DFT results

With r2SCAN, we obtain for ZnGa2N2 (R-3m) a net spin moment of 0.00 μ_B/atom.
Calculations on Sc2BeBSe (P-6m2) with r2SCAN yield a net spin moment of 0.00 μ_B/atom.
With r2SCAN, we obtain for Co₂Ti₁₀N₅TeI₂ (P4̄m2, No. 115) (remark: the magnetic order is undecided) a net spin moment of 0.06 μ_B/atom.
With rev-vdW-DF2, we obtain for CsMoOBr₃F₂ (P1̄, No. 2) a net spin moment of 0.00 μ_B/atom.
Calculations on Zr₃NbPd₂N (Fd3̄m, No. 227) with PBEsol yield a net spin moment of 0.00 μ_B/atom.
With PBE0, we obtain for SiO₂ (C2/c, No. 15) a net spin moment of 0.00 μ_B/atom.
With r2SCAN, we obtain for TiCoB (Cmcm) a net spin moment of 0.54 μ_B/atom.
Calculations on Cs₂LiAsO₃ (P2₁/m, No. 11) with HSE06 yield a net spin moment of 0.00 μ_B/atom.
With r2SCAN, we obtain for Fe₈Co₃Au (P4/mmm, No. 123) (remark: the magnetic order is undecided) a net spin moment of 0.00 μ_B/atom.
Calculations on Pb₃O₄ (Pbam, No. 55) with r2SCAN yield a net spin moment of 0.00 μ_B/atom.
With r2SCAN, we obtain for ordered ZrSe₀.₂₅S₀.₇₅ (P6̄m2, No. 187) a net spin moment of 0.00 μ_B/atom.
Calculations on AgNiCoO₄ (Pmn2₁, No. 31) with HSEsol yield a net spin moment of 0.00 μ_B/atom.
With r2SCAN, we obtain for CaZn₂Ga₂P₄ (R3̄m, No. 166) a net spin moment of 0.00 μ_B/atom.
With r2SCANh, we obtain for GaVO₄ (P2/c, No. 13) a net spin moment of 0.00 μ_B/atom.
Calculations on Mo₂CrHg₃B₆P₁₂ (P6̄2m, No. 189) with HSE06 yield a net spin moment of 0.04 μ_B/atom.
Calculations on Ni2Be3Si (P-3m1) with r2SCAN yield a net spin moment of 0.00 μ_B/atom.
Calculations on ZnSi₂C₂ (R3̄m, No. 166) with HSE06 yield a net spin moment of 0.00 μ_B/atom.
With rev-vdW-DF2, we obtain for HfSe₃ (P2₁/m, No. 11) a net spin moment of 0.00 μ_B/atom.
Calculations on vacancy-ordered double perovskite K2TiCl6 (Fm-3m) with r2SCAN+U+rVV10 yield a net spin moment of 0.00 μ_B/atom.
Calculations on Zr5Ga3 (P63/mcm) with r2SCAN yield a net spin moment of 0.15 μ_B/atom.
Calculations on LiY₂Mg₂AlB₁₂ (Pmm2, No. 25) with r2SCAN yield a net spin moment of 0.00 μ_B/atom.
Calculations on PtGeO₄ (Fdd2, No. 43) with r2SCAN yield a net spin moment of 0.00 μ_B/atom.
Calculations on Ca₂ZnSb₂ (Pm, No. 6) with r2SCAN yield a net spin moment of 0.00 μ_B/atom.
With r2SCAN+rVV10, we obtain for InAl3As4 (Pmn21) a net spin moment of 0.00 μ_B/atom.